DFT results

HSE06 predicts that the (101) face of Mo₄BSi [P4/mcc] (thickness t = 9.2 Å) (remark: doubtful: it includes the strain energy of another functional's geometry) has a surface energy of 2.72 J/m2.
vdW-DF-cx predicts that the (010) face of ScBi₂S₄Cl [C2/m] (thickness t = 5.9 Å) (remark: doubtful: it includes the strain energy of another functional's geometry) has a surface energy of 0.97 J/m2.